Compound & Symmetry & Functional & Result \\
\hline
orthorhombic Ba2 Hg1 S3 & Pnma & r2SCAN+rVV10 & electron mass (along b) 0.23 m_e; electron mass (along a) 0.39 m_e; electron mass (along c) 0.54 m_e \\
orthorhombic Cu1 F6 Pb1 Rb1 & Imma & r²SCAN & electron mass (along a) 1.9 m_e; electron mass (along c) 28 m_e; electron mass (along b) 36 m_e \\